Relaxed structures from a DFT study of the etch step *OH + *OH → *O + H2O(g) (H2O forming from OH and a neighbouring OH; once the site has reacted with 2 HBr) on bare bixbyite In2O3(111)

They can include metastable forms, forms that only their symmetry keeps from distorting, and reference structures, such as a clean host or a free molecule. Many lattices were held, and may come from another functional. Learned potentials proposed many of the starting structures, and made any amorphous part.

A slab (1 Br, 1 H, 48 In and 72 O atoms), relaxed in r2SCAN+rVV10 with the first 40 atoms held:
122
Lattice="14.3236 0 0 -7.1618 12.4046 0 0 0 22.5" pbc="T T F"
O -0.072 6.263 6
O 1.769 9.211 6
O -1.705 9.331 6
O 3.417 6.011 6.369
O -3.668 6.436 6.37
O 0.243 12.359 6.369
O 10.505 0.03 6.508
O 8.788 2.981 6.468
O 1.933 3.287 6.508
O 5.347 3.3 6.468
O 7.343 6.12 6.468
O 9.039 9.083 6.508
In -0.003 8.268 6.784
In 6.966 1.944 6.857
In 9.152 5.06 6.857
In 5.36 5.396 6.857
In -1.804 5.543 6.966
In 3.259 8.071 6.965
In -1.463 11.191 6.966
In 10.611 2.016 7.104
In 3.6 2.203 7.105
In 1.517 5.307 7.093
In 7.267 8.181 7.105
In -3.327 8.433 7.094
In 1.802 11.065 7.093
In 0.326 2.225 7.333
In -5.4 11.005 7.333
In 5.066 11.575 7.333
O 1.904 0.682 7.372
O 12.775 1.308 7.37
O 6.798 10.41 7.373
O 5.116 0.781 7.595
O 11.085 4.04 7.595
O 5.277 7.579 7.595
O -0.346 4.232 7.854
O 3.665 9.989 7.854
O -3.326 10.585 7.854
O 1.596 7.308 8.069
O -1.633 7.364 8.07
O 0.03 10.133 8.069
O 7.213 2.201 8.961
O 5.439 5.035 8.954
O 8.802 5.147 8.964
O 10.521 1.815 9.247
O 3.474 2.389 9.232
O 7.478 8.204 9.242
O 1.94 4.857 9.364
O -3.913 8.294 9.351
O 1.981 11.637 9.4
O 0.302 1.975 9.476
O -5.607 11.144 9.483
O 5.289 11.666 9.487
In 2.061 0.829 9.812
In 5.348 1.289 9.762
In 12.58 1.348 9.839
In 10.536 4.01 9.792
In 5.601 7.103 9.75
In 6.871 10.209 9.878
In 0.005 4.125 9.979
In 7.153 4.133 9.987
In -3.581 10.328 9.988
In 3.578 10.335 9.986
In 1.74 6.91 10.121
In -2.05 7.436 10.139
In 0.282 10.45 10.136
In 8.704 1.151 10.192
In 3.79 4.277 10.204
In 8.973 6.971 10.192
O -0.29 6.254 10.458
O 1.889 9.008 10.521
O -1.582 9.558 10.518
O -1.929 3.367 10.619
O 5.174 9.013 10.592
O -3.25 12.383 10.583
O 6.827 0.069 10.728
O 3.796 6.462 10.732
O 10.843 5.881 10.776
O 5.507 3.108 11.011
O 8.861 3.211 11.006
O 7.05 6.047 10.998
O 1.652 0.94 11.864
O 12.715 0.896 11.92
O 7.087 10.525 11.973
O 0.341 4.024 12.111
O -3.877 10.123 12.097
O 3.582 10.683 12.17
O 9.1 7.504 12.256
O 9.009 0.69 12.354
O 3.228 4.222 12.364
O -1.852 7.575 12.435
In -0.338 6.033 12.609
O 1.545 6.953 12.603
O 0.349 10.262 12.637
In 2.066 9.096 12.661
In -1.835 9.637 12.704
In 5.375 9.476 12.797
In 7.027 0.081 12.865
In 10.99 0.237 12.93
In -1.541 2.992 12.884
In 3.688 6.242 12.867
In -3.832 12.245 12.869
In 1.8 2.74 13.017
In 10.705 6.23 12.989
In 0.069 0.029 13.073
In 8.939 2.919 13.117
In 5.164 3.211 13.12
In 7.349 6.326 13.102
In 8.698 9.433 13.178
O 6.973 2.148 13.517
O -1.954 5.003 13.458
O 8.964 4.994 13.512
O 5.512 5.293 13.518
O 3.794 8.236 13.49
O -1.896 11.591 13.479
O 3.654 1.839 13.625
O 10.886 2.242 13.615
O 6.898 8.305 13.681
O 0.043 1.99 13.957
O -5.486 11.4 13.983
O 5.37 11.484 14.097
Br -3.743 8.237 14.985
H 5.428 11.466 15.06

A slab (1 Br, 1 H, 48 In and 72 O atoms), relaxed in r2SCAN+rVV10 with the first 40 atoms held:
122
Lattice="14.3236 0 0 -7.1618 12.4046 0 0 0 22.5" pbc="T T F"
O -0.072 6.263 6
O 1.769 9.211 6
O -1.705 9.331 6
O 3.417 6.011 6.369
O -3.668 6.436 6.37
O 0.243 12.359 6.369
O 10.505 0.03 6.508
O 8.788 2.981 6.468
O 1.933 3.287 6.508
O 5.347 3.3 6.468
O 7.343 6.12 6.468
O 9.039 9.083 6.508
In -0.003 8.268 6.784
In 6.966 1.944 6.857
In 9.152 5.06 6.857
In 5.36 5.396 6.857
In -1.804 5.543 6.966
In 3.259 8.071 6.965
In -1.463 11.191 6.966
In 10.611 2.016 7.104
In 3.6 2.203 7.105
In 1.517 5.307 7.093
In 7.267 8.181 7.105
In -3.327 8.433 7.094
In 1.802 11.065 7.093
In 0.326 2.225 7.333
In -5.4 11.005 7.333
In 5.066 11.575 7.333
O 1.904 0.682 7.372
O 12.775 1.308 7.37
O 6.798 10.41 7.373
O 5.116 0.781 7.595
O 11.085 4.04 7.595
O 5.277 7.579 7.595
O -0.346 4.232 7.854
O 3.665 9.989 7.854
O -3.326 10.585 7.854
O 1.596 7.308 8.069
O -1.633 7.364 8.07
O 0.03 10.133 8.069
O 7.21 2.213 8.959
O 5.449 5.048 8.963
O 8.804 5.169 8.958
O 10.523 1.817 9.241
O 3.476 2.388 9.239
O 7.488 8.206 9.24
O 1.925 4.871 9.389
O -3.925 8.292 9.366
O 1.978 11.642 9.36
O 0.286 1.973 9.489
O -5.604 11.142 9.482
O 5.287 11.677 9.479
In 2.053 0.834 9.82
In 5.36 1.281 9.784
In 10.529 3.988 9.766
In 5.6 7.108 9.752
In 6.854 10.217 9.821
In 12.561 1.336 9.905
In -0.007 4.13 9.994
In 7.158 4.144 9.986
In -3.582 10.333 9.976
In 3.573 10.348 9.985
In 1.743 6.933 10.136
In -2.048 7.437 10.121
In 0.301 10.455 10.139
In 8.696 1.154 10.169
In 3.785 4.279 10.213
In 8.972 6.978 10.203
O -0.306 6.282 10.507
O 1.925 9.004 10.532
O -1.594 9.52 10.466
O -1.94 3.372 10.638
O 5.188 9.015 10.568
O -3.26 12.374 10.589
O 10.858 5.879 10.731
O 3.803 6.453 10.739
O 6.823 0.066 10.754
O 5.508 3.124 11.009
O 8.865 3.27 10.994
O 7.095 6.082 11.009
O 1.656 0.936 11.878
O 7.08 10.559 11.91
O 12.657 0.875 11.991
O 0.334 4.031 12.127
O -3.854 10.101 12.105
O 3.613 10.694 12.128
O 9.056 0.76 12.232
O 3.235 4.226 12.382
O 9.198 7.497 12.367
O 0.332 10.233 12.445
O 1.543 6.988 12.642
O -1.918 7.584 12.605
In -1.772 9.667 12.613
In -0.323 6.051 12.654
In 2.099 9.169 12.718
In 5.363 9.5 12.768
In -1.548 2.953 12.905
In 10.725 6.072 12.868
In 3.685 6.248 12.874
In -3.796 12.252 12.871
In 7.162 0.03 12.956
In 1.807 2.746 13.021
In 8.626 9.491 13.002
In 0.059 0.041 13.086
In 10.909 0.188 13.116
In 8.95 2.886 13.096
In 5.19 3.194 13.121
In 7.355 6.315 13.116
O 6.993 2.141 13.509
O -1.934 4.982 13.483
O 8.979 4.983 13.523
O 5.528 5.291 13.512
O 3.825 8.234 13.481
O -1.857 11.578 13.463
O 3.663 1.838 13.627
O 6.923 8.321 13.619
O 10.884 2.265 13.66
O 0.064 1.991 13.977
O -5.469 11.363 13.956
O 5.454 11.417 14.096
Br 1.954 11.492 14.973
H 5.465 11.319 15.056

A slab (2 Br, 2 H, 48 In and 72 O atoms), relaxed in r2SCAN+rVV10 with the first 40 atoms held:
124
Lattice="14.3236 0 0 -7.1618 12.4046 0 0 0 22.5" pbc="T T F"
O -0.072 6.263 6
O 1.769 9.211 6
O -1.705 9.331 6
O 3.417 6.011 6.369
O -3.668 6.436 6.37
O 0.243 12.359 6.369
O 10.505 0.03 6.508
O 8.788 2.981 6.468
O 1.933 3.287 6.508
O 5.347 3.3 6.468
O 7.343 6.12 6.468
O 9.039 9.083 6.508
In -0.003 8.268 6.784
In 6.966 1.944 6.857
In 9.152 5.06 6.857
In 5.36 5.396 6.857
In -1.804 5.543 6.966
In 3.259 8.071 6.965
In -1.463 11.191 6.966
In 10.611 2.016 7.104
In 3.6 2.203 7.105
In 1.517 5.307 7.093
In 7.267 8.181 7.105
In -3.327 8.433 7.094
In 1.802 11.065 7.093
In 0.326 2.225 7.333
In -5.4 11.005 7.333
In 5.066 11.575 7.333
O 1.904 0.682 7.372
O 12.775 1.308 7.37
O 6.798 10.41 7.373
O 5.116 0.781 7.595
O 11.085 4.04 7.595
O 5.277 7.579 7.595
O -0.346 4.232 7.854
O 3.665 9.989 7.854
O -3.326 10.585 7.854
O 1.596 7.308 8.069
O -1.633 7.364 8.07
O 0.03 10.133 8.069
O 7.23 2.21 8.945
O 5.456 5.049 8.959
O 8.803 5.164 8.951
O 10.518 1.818 9.23
O 3.479 2.377 9.237
O 7.486 8.208 9.245
O 1.978 11.656 9.345
O 1.926 4.874 9.361
O -3.921 8.296 9.386
O 0.288 1.961 9.496
O -5.599 11.152 9.495
O 5.299 11.678 9.478
In 2.051 0.854 9.846
In 5.379 1.291 9.764
In 10.531 3.988 9.761
In 5.576 7.106 9.775
In 6.859 10.22 9.814
In 12.549 1.349 9.869
In 0.001 4.133 9.996
In 7.161 4.141 9.982
In -3.585 10.329 9.976
In 3.575 10.365 9.98
In 1.746 6.933 10.149
In -2.034 7.421 10.131
In 0.298 10.461 10.135
In 8.696 1.157 10.16
In 3.79 4.285 10.194
In 8.971 6.961 10.184
O -0.325 6.253 10.522
O 1.93 9.039 10.486
O -1.615 9.526 10.492
O -1.946 3.369 10.622
O 5.212 9.038 10.585
O -3.243 12.375 10.572
O 10.853 5.876 10.725
O 6.818 0.06 10.754
O 3.806 6.45 10.78
O 5.55 3.096 10.989
O 8.872 3.273 10.991
O 7.102 6.082 11.003
O 1.694 0.901 11.947
O 12.608 0.876 11.949
O 7.123 10.578 11.941
O 0.319 3.976 12.11
O 3.619 10.693 12.132
O 9.06 0.76 12.212
O -3.903 10.184 12.162
O 3.271 4.13 12.259
O 9.211 7.471 12.344
O 1.519 7.037 12.458
O 0.341 10.235 12.453
O -1.916 7.579 12.629
In -1.758 9.649 12.633
In -0.27 6.002 12.705
In 2.106 9.149 12.67
In 5.339 9.467 12.778
In -3.684 12.341 12.771
In -1.557 2.956 12.89
In 10.739 6.056 12.863
In 8.618 9.412 12.922
In 7.185 0.026 12.958
In -0.008 0.083 12.985
In 3.553 6.149 12.986
In 10.889 0.188 13.117
In 8.945 2.886 13.09
In 5.187 3.195 13.097
In 7.325 6.274 13.111
In 1.807 2.832 13.188
O 6.993 2.131 13.5
O -1.931 4.973 13.482
O 8.979 4.984 13.52
O 5.51 5.273 13.504
O 3.804 8.2 13.465
O -1.844 11.565 13.47
O 6.936 8.314 13.614
O 3.681 1.827 13.683
O 10.88 2.265 13.653
O 0.023 1.932 13.979
O -5.5 11.333 14.077
O 5.469 11.41 14.077
Br 1.889 5.023 14.996
H 5.457 11.342 15.04
H -5.477 11.414 15.038
Br 1.949 11.576 14.994

A slab (2 Br, 2 H, 48 In and 72 O atoms), relaxed in r2SCAN+rVV10 with the first 40 atoms held:
124
Lattice="14.3236 0 0 -7.1618 12.4046 0 0 0 22.5" pbc="T T F"
O -0.072 6.263 6
O 1.769 9.211 6
O -1.705 9.331 6
O 3.417 6.011 6.369
O -3.668 6.436 6.37
O 0.243 12.359 6.369
O 10.505 0.03 6.508
O 8.788 2.981 6.468
O 1.933 3.287 6.508
O 5.347 3.3 6.468
O 7.343 6.12 6.468
O 9.039 9.083 6.508
In -0.003 8.268 6.784
In 6.966 1.944 6.857
In 9.152 5.06 6.857
In 5.36 5.396 6.857
In -1.804 5.543 6.966
In 3.259 8.071 6.965
In -1.463 11.191 6.966
In 10.611 2.016 7.104
In 3.6 2.203 7.105
In 1.517 5.307 7.093
In 7.267 8.181 7.105
In -3.327 8.433 7.094
In 1.802 11.065 7.093
In 0.326 2.225 7.333
In -5.4 11.005 7.333
In 5.066 11.575 7.333
O 1.904 0.682 7.372
O 12.775 1.308 7.37
O 6.798 10.41 7.373
O 5.116 0.781 7.595
O 11.085 4.04 7.595
O 5.277 7.579 7.595
O -0.346 4.232 7.854
O 3.665 9.989 7.854
O -3.326 10.585 7.854
O 1.596 7.308 8.069
O -1.633 7.364 8.07
O 0.03 10.133 8.069
O 7.225 2.207 8.948
O 5.466 5.048 8.954
O 8.804 5.174 8.953
O 10.526 1.816 9.237
O 3.476 2.379 9.237
O 7.489 8.201 9.237
O 1.977 11.653 9.346
O 1.924 4.871 9.37
O -3.917 8.295 9.378
O 0.283 1.968 9.49
O -5.605 11.166 9.497
O 5.292 11.682 9.485
In 10.517 3.998 9.75
In 5.359 1.278 9.782
In 5.587 7.103 9.766
In 6.856 10.206 9.795
In 2.044 0.862 9.877
In 12.561 1.337 9.876
In 0.008 4.125 9.992
In 7.168 4.141 9.981
In -3.584 10.338 9.985
In 3.569 10.356 9.975
In 1.746 6.932 10.15
In -2.032 7.423 10.132
In 0.298 10.459 10.134
In 8.694 1.155 10.16
In 3.808 4.291 10.169
In 8.974 6.981 10.204
O -0.323 6.229 10.534
O 1.923 9.033 10.496
O -1.596 9.518 10.477
O 12.369 3.371 10.603
O 5.187 9.025 10.551
O -3.284 12.392 10.631
O 10.853 5.879 10.736
O 6.816 0.06 10.752
O 3.809 6.458 10.758
O 5.555 3.097 10.987
O 8.878 3.27 10.989
O 7.107 6.083 11.005
O 7.086 10.517 11.888
O 12.702 0.914 12.004
O 1.616 1.038 11.963
O 0.279 3.914 12.142
O -3.852 10.11 12.123
O 3.631 10.697 12.123
O 9.065 0.76 12.218
O 3.295 4.177 12.231
O 9.196 7.498 12.373
O 1.528 7.019 12.473
O 0.344 10.241 12.457
O -1.893 7.574 12.628
In -1.764 9.659 12.625
In -0.274 6.006 12.714
In 2.103 9.157 12.676
In 5.35 9.448 12.748
In -1.639 2.997 12.796
In 10.731 6.094 12.87
In -3.789 12.275 12.893
In 7.168 0.028 12.955
In 3.59 6.174 12.956
In 8.634 9.475 13.006
In -7.102 12.378 12.998
In 10.905 0.179 13.117
In 1.881 2.877 13.122
In 8.942 2.889 13.087
In 5.206 3.196 13.092
In 7.337 6.299 13.116
O 7.002 2.132 13.507
O -1.943 4.977 13.485
O 8.987 4.984 13.514
O 5.519 5.277 13.503
O 3.8 8.209 13.463
O -1.852 11.576 13.467
O 6.925 8.315 13.623
O 3.684 1.845 13.66
O 10.886 2.261 13.651
O -5.487 11.375 13.949
O 0.005 1.955 14.099
O 5.477 11.419 14.072
Br 1.839 4.941 14.992
H 5.493 11.294 15.029
Br 1.983 11.568 14.993
H -0.052 2.009 15.061

A slab (2 Br, 2 H, 48 In and 72 O atoms), relaxed in r2SCAN+rVV10 with the first 40 atoms held:
124
Lattice="14.3236 0 0 -7.1618 12.4046 0 0 0 22.5" pbc="T T F"
O -0.072 6.263 6
O 1.769 9.211 6
O -1.705 9.331 6
O 3.417 6.011 6.369
O -3.668 6.436 6.37
O 0.243 12.359 6.369
O 10.505 0.03 6.508
O 8.788 2.981 6.468
O 1.933 3.287 6.508
O 5.347 3.3 6.468
O 7.343 6.12 6.468
O 9.039 9.083 6.508
In -0.003 8.268 6.784
In 6.966 1.944 6.857
In 9.152 5.06 6.857
In 5.36 5.396 6.857
In -1.804 5.543 6.966
In 3.259 8.071 6.965
In -1.463 11.191 6.966
In 10.611 2.016 7.104
In 3.6 2.203 7.105
In 1.517 5.307 7.093
In 7.267 8.181 7.105
In -3.327 8.433 7.094
In 1.802 11.065 7.093
In 0.326 2.225 7.333
In -5.4 11.005 7.333
In 5.066 11.575 7.333
O 1.904 0.682 7.372
O 12.775 1.308 7.37
O 6.798 10.41 7.373
O 5.116 0.781 7.595
O 11.085 4.04 7.595
O 5.277 7.579 7.595
O -0.346 4.232 7.854
O 3.665 9.989 7.854
O -3.326 10.585 7.854
O 1.596 7.308 8.069
O -1.633 7.364 8.07
O 0.03 10.133 8.069
O 7.222 2.209 8.946
O 5.451 5.032 8.954
O 8.802 5.17 8.955
O 10.52 1.817 9.235
O 3.487 2.387 9.225
O 7.482 8.201 9.243
O 1.927 4.877 9.365
O -3.919 8.293 9.375
O 1.986 11.655 9.36
O 0.281 1.96 9.486
O -5.612 11.158 9.505
O 5.292 11.675 9.479
In 5.576 7.069 9.746
In 2.069 0.865 9.825
In 5.363 1.281 9.776
In 10.526 3.994 9.762
In 6.854 10.208 9.79
In 12.553 1.342 9.873
In 0.013 4.126 10
In 7.159 4.138 9.982
In -3.575 10.332 9.981
In 3.576 10.382 9.989
In -2.034 7.42 10.132
In 0.305 10.453 10.137
In 8.688 1.162 10.157
In 3.786 4.277 10.202
In 1.751 6.94 10.158
In 8.971 6.978 10.206
O -0.32 6.245 10.519
O 5.171 9.002 10.499
O 1.959 9.056 10.527
O -1.586 9.515 10.474
O 12.377 3.361 10.623
O -3.262 12.376 10.596
O 6.819 0.056 10.738
O 10.845 5.878 10.736
O 3.808 6.443 10.786
O 5.547 3.092 10.997
O 8.866 3.266 10.985
O 7.097 6.082 11.003
O 1.704 1.054 11.89
O 7.004 10.52 11.931
O 12.638 0.838 11.967
O 0.306 3.972 12.131
O -3.856 10.109 12.111
O 9.04 0.741 12.215
O 3.742 10.687 12.225
O 3.253 4.125 12.26
O 9.187 7.5 12.373
O 1.509 7.043 12.469
O 0.348 10.249 12.463
O -1.907 7.579 12.616
In 5.343 9.265 12.631
In -1.768 9.656 12.62
In -0.285 6.014 12.705
In 2.105 9.165 12.717
In 7.144 0.033 12.934
In 0.123 0.059 12.867
In -1.575 2.98 12.855
In 10.727 6.087 12.873
In -3.781 12.285 12.873
In 3.532 6.117 12.993
In 8.625 9.48 12.997
In 10.877 0.236 13.113
In 8.914 2.905 13.083
In 5.161 3.175 13.105
In 7.322 6.267 13.118
In 1.796 2.839 13.218
O 6.983 2.125 13.503
O -1.947 4.985 13.481
O 8.972 4.989 13.521
O 5.502 5.256 13.499
O 3.787 8.161 13.473
O -1.857 11.571 13.463
O 10.858 2.309 13.6
O 6.918 8.293 13.615
O 3.657 1.826 13.707
O -5.512 11.383 13.891
O -0.061 1.898 13.999
O 12.674 0.036 14.691
H 13.241 0.901 14.741
Br 1.867 4.995 15.012
Br 2.071 11.48 14.988
H 5.386 12.085 15.58

A slab (2 Br, 48 In and 71 O atoms), relaxed in r2SCAN+rVV10 with the first 40 atoms held:
121
Lattice="14.3236 0 0 -7.1618 12.4046 0 0 0 22.5" pbc="T T F"
O -0.072 6.263 6
O 1.769 9.211 6
O -1.705 9.331 6
O 3.417 6.01 6.369
O -3.668 6.436 6.37
O 0.243 12.359 6.369
O 10.505 0.03 6.508
O 8.788 2.981 6.468
O 1.933 3.287 6.508
O 5.347 3.3 6.468
O 7.343 6.12 6.468
O 9.039 9.083 6.508
In -0.003 8.268 6.784
In 6.966 1.944 6.857
In 9.152 5.06 6.857
In 5.36 5.396 6.857
In -1.804 5.543 6.966
In 3.259 8.071 6.965
In -1.462 11.191 6.966
In 10.611 2.016 7.104
In 3.6 2.203 7.105
In 1.517 5.307 7.093
In 7.268 8.181 7.105
In -3.327 8.433 7.094
In 1.802 11.065 7.093
In 0.326 2.225 7.333
In -5.4 11.005 7.333
In 5.066 11.575 7.333
O 1.904 0.682 7.372
O 12.776 1.308 7.37
O 6.798 10.41 7.373
O 5.116 0.781 7.595
O 11.084 4.04 7.595
O 5.277 7.579 7.595
O -0.346 4.232 7.854
O 3.665 9.989 7.854
O -3.326 10.585 7.854
O 1.596 7.308 8.069
O -1.633 7.364 8.07
O 0.03 10.132 8.069
O 7.23 2.2 8.949
O 5.46 5.042 8.957
O 8.811 5.156 8.964
O 10.525 1.807 9.243
O 3.48 2.386 9.229
O 1.929 4.869 9.349
O 7.482 8.21 9.252
O -3.909 8.296 9.382
O 1.984 11.658 9.373
O 0.297 1.968 9.48
O -5.605 11.151 9.503
O 5.286 11.676 9.482
In 5.351 1.295 9.758
In 10.536 3.987 9.769
In 5.582 7.094 9.769
In 6.857 10.222 9.846
In 2.06 0.854 9.858
In 12.581 1.348 9.858
In 0.004 4.13 9.993
In 7.165 4.135 9.981
In -3.572 10.336 9.988
In 3.578 10.355 9.976
In 1.738 6.913 10.14
In -2.036 7.423 10.133
In 0.302 10.457 10.122
In 8.7 1.157 10.177
In 3.793 4.286 10.187
In 8.973 6.981 10.21
O -0.335 6.246 10.507
O 1.909 9.043 10.478
O -1.563 9.521 10.507
O 12.38 3.357 10.623
O 5.18 9.02 10.568
O -3.245 12.376 10.597
O 6.819 0.058 10.716
O 10.845 5.877 10.738
O 3.803 6.451 10.771
O 5.559 3.088 10.995
O 8.87 3.222 11.001
O 7.108 6.072 11.002
O 12.714 0.865 11.95
O 1.689 1 11.916
O 7.02 10.568 11.969
O 0.326 4.002 12.101
O -3.849 10.1 12.113
O 3.267 4.137 12.244
O 3.612 10.69 12.164
O 9.001 0.688 12.324
O 1.508 7.022 12.42
O 9.199 7.497 12.376
O -1.895 7.575 12.631
In 2.086 9.102 12.625
In -1.766 9.648 12.649
O 0.374 10.283 12.598
In -0.286 6.004 12.7
In 5.334 9.388 12.757
In 7.025 0.088 12.856
In 10.954 0.256 12.946
In -1.52 2.972 12.891
In 10.73 6.081 12.875
In -3.806 12.278 12.881
In 3.548 6.133 12.985
In 8.621 9.484 13.009
In 0.12 0.079 13.073
In 8.92 2.907 13.108
In 5.157 3.2 13.101
In 7.326 6.285 13.115
In 1.817 2.845 13.186
O 6.976 2.136 13.517
O -1.949 4.974 13.481
O 8.97 4.984 13.52
O 5.508 5.269 13.497
O 3.768 8.183 13.458
O -1.882 11.568 13.483
O 10.871 2.279 13.568
O 6.923 8.29 13.607
O 3.683 1.831 13.681
O 0.032 1.98 13.988
O -5.462 11.355 13.951
Br 5.221 11.421 14.865
Br 1.877 5.073 14.981

A slab (2 Br, 48 In and 71 O atoms), relaxed in r2SCAN+rVV10 with the first 40 atoms held:
121
Lattice="14.3236 0 0 -7.1618 12.4046 0 0 0 22.5" pbc="T T F"
O -0.072 6.263 6
O 1.769 9.211 6
O -1.705 9.331 6
O 3.417 6.011 6.369
O -3.668 6.436 6.37
O 0.243 12.359 6.369
O 10.505 0.03 6.508
O 8.788 2.981 6.468
O 1.933 3.287 6.508
O 5.347 3.3 6.468
O 7.343 6.12 6.468
O 9.039 9.083 6.508
In -0.003 8.268 6.784
In 6.966 1.944 6.857
In 9.152 5.06 6.857
In 5.36 5.396 6.857
In -1.804 5.543 6.966
In 3.259 8.071 6.965
In -1.463 11.191 6.966
In 10.611 2.016 7.104
In 3.6 2.203 7.105
In 1.517 5.307 7.093
In 7.267 8.181 7.105
In -3.327 8.433 7.094
In 1.802 11.065 7.093
In 0.326 2.225 7.333
In -5.4 11.005 7.333
In 5.066 11.575 7.333
O 1.904 0.682 7.372
O 12.775 1.308 7.37
O 6.798 10.41 7.373
O 5.116 0.781 7.595
O 11.085 4.04 7.595
O 5.277 7.579 7.595
O -0.346 4.232 7.854
O 3.665 9.989 7.854
O -3.326 10.585 7.854
O 1.596 7.308 8.069
O -1.633 7.364 8.07
O 0.03 10.133 8.069
O 5.45 5.039 8.948
O 7.218 2.19 8.963
O 8.796 5.151 8.956
O 3.462 2.381 9.244
O 7.485 8.194 9.229
O 10.529 1.815 9.251
O -3.912 8.295 9.348
O 1.94 4.851 9.374
O 1.974 11.637 9.382
O 0.303 1.983 9.482
O -5.609 11.159 9.48
O 5.295 11.679 9.502
In 5.344 1.281 9.768
In 12.582 1.35 9.845
In 10.513 4.02 9.768
In 5.605 7.118 9.758
In 2.036 0.831 9.859
In 6.868 10.189 9.856
In 0.015 4.123 9.976
In 7.158 4.127 9.979
In -3.592 10.331 9.993
In 3.572 10.326 9.987
In 1.74 6.908 10.121
In -2.046 7.437 10.141
In 0.282 10.451 10.133
In 8.719 1.138 10.209
In 3.812 4.288 10.177
In 8.974 6.972 10.187
O -0.288 6.224 10.477
O 1.862 8.992 10.504
O -1.589 9.566 10.505
O 3.877 -0.001 10.624
O -1.942 3.404 10.568
O 5.175 9.023 10.596
O 6.826 0.069 10.737
O 3.8 6.466 10.716
O 10.844 5.881 10.771
O 5.515 3.108 10.999
O 8.864 3.207 10.999
O 7.053 6.041 10.993
O 7.18 10.438 11.914
O 1.552 0.957 11.95
O 12.8 1.037 11.968
O -3.861 10.116 12.103
O 3.506 10.683 12.111
O 0.288 3.925 12.164
O 9.107 7.503 12.242
O 3.254 4.26 12.324
O 9.052 0.686 12.375
O -1.838 7.584 12.423
In -0.326 6.041 12.624
O 1.554 6.934 12.594
In 2.073 9.105 12.646
O 0.343 10.254 12.627
In -1.821 9.647 12.697
In -1.702 3.086 12.757
In 7.06 0.068 12.873
In 1.904 2.786 12.948
In 3.722 6.272 12.856
In 5.371 9.557 12.878
In -3.832 12.23 12.892
In 11.061 0.191 13.009
In 10.696 6.262 12.987
In 8.939 2.913 13.112
In 5.215 3.221 13.105
In 7.351 6.333 13.098
In 7.167 12.256 13.071
In 8.712 9.403 13.184
O 6.99 2.14 13.518
O -1.962 5.045 13.457
O 8.967 4.995 13.494
O 5.52 5.291 13.516
O 3.793 8.246 13.482
O -1.882 11.6 13.482
O 3.697 1.846 13.569
O 10.877 2.259 13.607
O 6.901 8.295 13.677
O 5.4 11.452 13.949
O -5.467 11.382 13.985
Br 0.114 2.165 14.865
Br -3.735 8.22 14.988

A slab (2 Br, 48 In and 71 O atoms), relaxed in r2SCAN+rVV10 with the first 40 atoms held:
121
Lattice="14.3236 0 0 -7.1618 12.4046 0 0 0 22.5" pbc="T T F"
O -0.072 6.263 6
O 1.769 9.211 6
O -1.705 9.331 6
O 3.417 6.011 6.369
O -3.668 6.436 6.37
O 0.243 12.359 6.369
O 10.505 0.03 6.508
O 8.788 2.981 6.468
O 1.933 3.287 6.508
O 5.347 3.3 6.468
O 7.343 6.12 6.468
O 9.039 9.083 6.508
In -0.003 8.268 6.784
In 6.966 1.944 6.857
In 9.152 5.06 6.857
In 5.36 5.396 6.857
In -1.804 5.543 6.966
In 3.259 8.071 6.965
In -1.463 11.191 6.966
In 10.611 2.016 7.104
In 3.6 2.203 7.105
In 1.517 5.307 7.093
In 7.267 8.181 7.105
In -3.327 8.433 7.094
In 1.802 11.065 7.093
In 0.326 2.225 7.333
In -5.4 11.005 7.333
In 5.066 11.575 7.333
O 1.904 0.682 7.372
O 12.775 1.308 7.37
O 6.798 10.41 7.373
O 5.116 0.781 7.595
O 11.085 4.04 7.595
O 5.277 7.579 7.595
O -0.346 4.232 7.854
O 3.665 9.989 7.854
O -3.326 10.585 7.854
O 1.596 7.308 8.069
O -1.633 7.364 8.07
O 0.03 10.133 8.069
O 8.797 5.172 8.95
O 7.216 2.2 8.961
O 5.459 5.053 8.957
O 10.531 1.818 9.243
O 7.492 8.198 9.23
O 3.466 2.379 9.252
O 1.973 11.64 9.347
O 1.924 4.865 9.4
O -3.928 8.292 9.362
O 0.292 1.984 9.493
O -5.607 11.158 9.479
O 5.291 11.688 9.49
In 10.505 3.997 9.742
In 5.359 1.269 9.794
In 5.603 7.124 9.76
In 6.847 10.2 9.805
In 2.029 0.836 9.868
In 12.568 1.342 9.894
In 0.001 4.13 9.99
In 7.162 4.138 9.979
In -3.595 10.335 9.98
In 3.568 10.336 9.986
In 1.745 6.929 10.136
In -2.048 7.438 10.123
In 0.299 10.455 10.137
In 8.709 1.14 10.189
In 3.808 4.289 10.185
In 8.969 6.978 10.196
O -0.307 6.252 10.522
O 1.904 8.989 10.516
O -1.604 9.526 10.454
O -1.953 3.412 10.588
O 5.185 9.024 10.579
O -3.295 12.392 10.631
O 10.855 5.879 10.725
O 3.807 6.457 10.724
O 6.825 0.066 10.773
O 5.516 3.123 10.997
O 8.869 3.268 10.99
O 7.097 6.076 11.005
O 7.157 10.484 11.857
O 1.558 0.957 11.965
O 12.767 1.021 12.01
O -3.843 10.088 12.107
O 3.542 10.695 12.091
O 9.108 0.756 12.247
O 0.285 3.93 12.181
O 3.263 4.263 12.34
O 9.201 7.492 12.354
O 0.325 10.214 12.428
O 1.55 6.961 12.63
O -1.911 7.587 12.587
In -1.767 9.673 12.607
In -0.316 6.058 12.664
In 2.1 9.172 12.703
In -1.697 3.043 12.778
In 10.713 6.096 12.86
In 3.717 6.276 12.863
In 5.356 9.58 12.858
In -3.792 12.233 12.896
In 7.205 0.006 12.987
In 1.913 2.79 12.954
In 8.643 9.455 13.015
In 8.955 2.872 13.093
In 5.243 3.201 13.106
In 7.355 6.317 13.114
In 7.157 12.278 13.078
In 10.979 0.145 13.186
O 7.012 2.132 13.51
O -1.944 5.017 13.481
O 8.983 4.979 13.507
O 5.535 5.286 13.512
O 3.819 8.243 13.478
O -1.845 11.579 13.465
O 3.707 1.843 13.571
O 6.926 8.308 13.618
O 10.882 2.271 13.665
O -5.449 11.342 13.955
O 5.447 11.427 13.969
Br 0.148 2.152 14.887
Br 1.855 11.507 14.976
